Computed values

Crystal, Case, Functional, Remark, Result
the reaction CO2* → CO* + O* on Ir(211) precovered with 7.3 CO per nm², 1.09 nm² cell, harmonic transition-state theory on RPBE//rev-vdW-DF2, "the layer has a lower arrangement that the search missed; the barrier may be too high, as the path starts above the reactants' lowest state; counts from the reactant's rearranged layer", decadic logarithm of the reactive sticking coefficient at 300 °C in the absence of blocking by the layer -17.4
surface reaction CH3OH_ads → CH2OH_ads + H_ads on Mo(321) with 2.7 × 10¹⁴ cm⁻² of preadsorbed CH2CHCH2, lateral cell area: 1.11 nm², harmonic transition-state theory on r²SCAN+rVV10//rev-vdW-DF2, "the same calculation in rev-vdW-DF2 missed its lab check on clean surfaces' barriers; the layer rearranges into a higher form than its reference, and a lower one may exist; any barrier to entering the layer is left out", decadic logarithm of the reactive sticking coefficient at 300 °C in the absence of blocking by the layer -2.3
HCOOH* dissociation into HCO* and OH* on Ru(0001) with 4.9 preadsorbed C2H5 per nm², lateral cell area: 1.02 nm², harmonic transition-state theory on r²SCAN+rVV10//rev-vdW-DF2, the same calculation in rev-vdW-DF2 missed its lab check on clean surfaces' barriers; the layer has a lower arrangement that the search missed; the search may have missed a lower arrangement of the layer; any barrier to entering the layer is left out, decadic logarithm of the reactive sticking coefficient at 300 °C in the absence of blocking by the layer -0.1
SiH2Cl2* → SiH2Cl* + Cl* on Rh(100), -, harmonic transition-state theory on RPBE//rev-vdW-DF2, it probably has a faster way to split; no saddle was found on the path; a reactant or product has no intact minimum; further bonds break past the saddle, log10 of the reactive uptake coefficient per gas-surface collision at T = 300 °C -6.6